Computed values

Ba1 Ca1 F1 P1 (No. 129) | r²SCAN | volume 25.8 Å³ per atom
Hf4CoPd (P4/mmm) | MACE-MPA-0 (machine-learned potential) | volume 18.6 Å³ per atom
Ge3 Pb1 (No. 63) | BEEF-vdW | volume 29.3 Å³ per atom
ordered Ge0.5Si0.5C (No. 187), 1.5 GPa | rev-vdW-DF2 | volume 14.3 Å³ per atom